Calculated properties

| compound | symmetry | system | theory | remark | result |
|---|---|---|---|---|---|
| missing oxygen atom in amorphous In-Ga-Zn oxide with In, Ga and Zn in the atomic ratio 3:1:1 | - | per-site values, averaged | DD-PBE0 | a learned potential made the glass; not checked against measurements; some of its traps are shallow in r2SCAN, and may ionise in a larger cell; leaves out sites that trap nothing; at some sites another trap is over 1 eV lower | transition level below conduction band (+2/0) 0.04 eV; transition level below conduction band (+2/0, after any downhill hop at each charge) -0.14 eV; transition level below conduction band (+2/0, with both charges kept at one site) 0.12 eV |
| reaction Rh(acac)(CO)2* + O* → Rh(CO)2* + CH3C(O)2CHC(CH3)O* on Rh(211) precovered with 7.9 O per nm² | - | 1.78 nm² cell, acac: acetylacetonate | harmonic transition-state theory on rev-vdW-DF2 | this method missed its lab check on clean surfaces' barriers; the surface itself rearranges; the layer rearranges into a higher form than its reference, and a lower one may exist; the barrier may be too low, as DFT didn't follow the whole path; DFT didn't follow the whole path; may be too fast, as any rise to the separated fragments isn't counted | log10 of the forward rate constant in s⁻¹ (200 °C, per site at unit coverages) -0.1; log10 of the forward rate constant in s⁻¹ (300 °C, per site at unit coverages) 1.9; log10 of the forward rate constant in s⁻¹ (400 °C, per site at unit coverages) 3.3 |
| W(110)-(2×1) with 0.5 ML of O in threefold hollow sites | - | surface W atom (bonded to O and 10 W, and to In of the adsorbate; 1.2 Å below the adsorbate-free surface's top heavy atom; one of 2 alike) beside the adsorbed product of the step InMe3 → InMe2* + Me*, coverage 0.88 × 10¹⁴ cm⁻² | r2SCAN+rVV10 | the product may have lower forms | bond length W-O 2.08 Å; shortest bond length W-W 2.64 Å; longest bond length W-W 3.22 Å; bond length W-In (to the adsorbate) 3.15 Å |
| aqueous [Ga(C10H8N2)(H2O)4]³⁺ | - | octahedral, singlet, ligand bound by 2 ring N; ligand, in any protonation state: 2,2′-bipyridine | B3LYP-D4/C-PCM with 12 explicit outer waters | - | mean bond length from Ga to the ligand's ring N 2.067 Å; mean bond length from Ga to water 1.994 Å; number of hydrogen bonds donated to the outer waters 8; number of hydrogen bonds accepted from the outer waters 0.00 |
| anatase (titania) | - | point defect V_Ti, total spin moment of 2 μB in the 0 charge state and 1 μB in the -1 charge state, with a metastable structure in the 0 charge state | DD-r2SCAN | one charge is never the lowest (negative U); one vibration describes it poorly; the host also self-traps holes; from an extrapolated curve; such barriers missed their lab check, and real ones can be far lower | classical capture barrier from the configuration-coordinate curves (hole capture at charge -1) 0.00 eV; Marcus capture barrier (hole capture at charge -1) 0.02 eV |
| reaction 5 Ti(CH3)2Cp2(g) + 12 SiHCl3(g) → Ti5Si3(s) + 9 SiCl4(g) + 10 CpH(g) + 5 C2H4(g) + 6 H2(g) | - | - | CCSD(T) with measured sublimation enthalpies and rev-vdW-DF2's formation energy of the solid | - | reaction enthalpy at 298 K 7.98 eV |
| bare Al(111) | - | ordered monolayer of the carboxylic acid C19H38O2 (R-COOH → RCOO* + ½ H2, R = octadecyl), 3.63 molecules per nm², 1 per cell | r2SCAN+rVV10 on rev-vdW-DF2 geometries | not checked against measurements; a thicker slab binds a little more weakly | reaction energy per molecule (from the uncoated surface and the gas, negative if favourable) -3.17 eV |
| TS of the protolysis W(OH)₃F₃(g) + H₂O(g) → W(OH)₄F₂(g) + HF(g) | - | singlet PES | ωB97X-D3(BJ) | - | W-F distance (breaking bond) 2.53 Å; W-F Mayer bond order (breaking bond) 0.24; H-O distance (breaking bond) 1.48 Å; H-O Mayer bond order (breaking bond) 0.19; W-O distance (forming bond) 2.04 Å; W-O Mayer bond order (forming bond) 0.81 |
| amorphous GeS2 | - | reaction Ge-S + HBr → Ge-Br + H-S of one molecule with one Ge-S bond, at one 2.35 Å bond picked for a low transition state, with the attacked Ge bonded to 2 S, and the leaving S to 2 Ge at an angle of 83° to the bond | r2SCAN+rVV10 | not checked against measurements; a learned potential made the glass | energy of the molecule beside the bond before it reacts (relative to the free gas and the empty glass) -0.19 eV |
| Si(001)-2×1 with an P top layer, adsorbate-free | - | neutral Sb atom on Si's site, cell area 2.36 nm² | RPBE//r2SCAN+rVV10 | r2SCAN+rVV10 missed its lab check; a carrier lies partly on the slab's underside; a state is metallic, and so sensitive to the k-mesh; includes a rearrangement of the surface | segregation energy from the ninth atomic layer to the third atomic layer (under a dimer row) (negative if favourable) 0.22 eV |
| the second transition state in the aqueous cleavage of the Si-H bond of Si(GeH3)3-H (a cluster model of SiGe) by NH2O⁻ | - | 3 further explicit waters, etchant at 1 mol/L, associative path; at this point: Si-H breaks and H transfer | B3LYP-D4/C-PCM | - | Si-H distance (bond to the leaving group) 2.158 Å; magnitude of the imaginary frequency 447 cm-1 |
| an extra O atom in amorphous Ru80P20 | - | in one cell, at the highest saddle of the easiest endless path, with nearby atoms Ru 1.95, Ru 2.00, Ru 2.03, Ru 2.06 Å away, without zero-point energy | PBEsol on rescaled r2SCAN geometries | not checked against measurements; for H in metallic glasses such barriers are mostly above the measured ones; a learned potential made the glass | activation energy of permeation (per atom, from triplet O2 gas) 0.87 eV |
| Pt₂Al₃ | No. 164 | free-standing (0001) slab, 0.52 nm thick,, atomic layers: 5, termination: Al on Pt (both faces), unrelaxed first interlayer spacing: 0.97 Å, temperature: 300 K, current direction: [11-20] | r²SCAN | not checked against measurements | ballistic conductance per width 4.27 G₀/nm; ballistic conductance per cross-sectional area 0.637 ×10¹⁵ S/m²; ratio to the bulk's ballistic conductance per area 1.32; ratio to the bulk's conductivity (at the same constant relaxation time) 1.10 |
| an extra Rh atom in amorphous TiSi2O6 | - | charge 0, mean over cells' lowest sites | PBEsol on r2SCAN geometries | not checked against measurements; a learned potential made the glass | solution energy (against bulk Rh) 2.99 eV; solution energy (against a free Rh atom) -3.68 eV |
| rhombohedral lanthanum aluminum oxide | No. 167 | nearest-neighbor Ca_La–Si_Al pair, charge 0, atom: O with 1 Si at 1.80 Å, 1 Al at 1.98 Å, 3 La at 2.52 to 2.84 Å and 1 Ca at 2.72 Å, 1.8 Å from the defect | HSE06 ΔSCF on r2SCAN geometries | such values missed their lab check | core-level O 1s binding-energy shift (relative to the perfect crystal) 0.32 eV |
| decomposition of surface-bound SiH₄ to surface-bound SiH₃ and H on Mo(110) with 2.7 coadsorbed N(CH₃)₂ per nm² | - | supercell area of 1.12 nm² | rev-vdW-DF2 | not checked against measurements; an adsorbed state may be short-lived; it may split as it lands | reaction energy (each species adsorbed separately) -0.42 eV |